r2SCAN run on Ba4Zn2PNAs2 (space group Pm) (remark: doubtful) finished: hole conductivity effective mass (directional harmonic mean) = 0.317 m_e
HSE12s run on Sc4TiO4Se4 (space group C2/m), (100) surface, 13.1 Å film (remark: doubtful) finished: computed VBM–CBM gap = 0.2 eV
MACE-MPA-0 (machine-learned potential) run on Au5Ag2In3 (space group C2/c), (001) surface, 5.2 Å film finished: surface formation energy = 0.5 J/m²
SevenNet-0 (machine-learned potential) run on Ti3MoCo2SiGe2 (space group Pm) finished: mean atomic volume = 14 Å^3/atom
r2SCAN run on La3IrO7 (space group Cmcm), Ru substituting for Ir, 1 in 4 finished: substitution energy = -1.3 eV
PBEsol run on IrCo5Ni (space group I4mm), (100) surface, film 3.8 angstroms in thickness finished: computed VBM–CBM gap = 0.0 eV
PBEsol run on Zr2Ni2Ag (space group P4/mbm), (101) surface, film 8.9 angstroms in thickness finished: density of electronic states g(E) within roughly 0.2 eV on either side of the Fermi level = 0.891 states/eV per atom
r2SCAN+D3(BJ)-ATM run on Ba4SrAu (space group P21/m) finished: E_form = -0.2 eV atom⁻¹
r2SCAN run on NbPt12Al3 (space group P4/mmm), Si substituting for Al (site 2 of 2), 1 in 6 finished: lattice parameter along the a axis = 3.917 Å, cell length c = 15.66 Å, average distance from the dopant site to its 12 nearest neighbors = 2.782 Å, lattice volume change on a per-atom basis = 0.325 %
PBEsol run on La8SnSb3Te4 (space group R-3m) finished: density of electronic states g(E) within roughly 0.4 eV on either side of the Fermi level = 0.429 states/eV per atom
PBEsol run on delta′-Ti2N, In atom occupying a Ti lattice site, 1 of 20 replaced finished: density of electronic states g(E) within roughly 0.4 eV on either side of the Fermi level = 0.528 states/eV per atom
r2SCAN run on Rb3AuI2 (space group I4/mmm), (100) surface, film 10.2 angstroms in thickness finished: computed minimum direct energy gap = 3.232 eV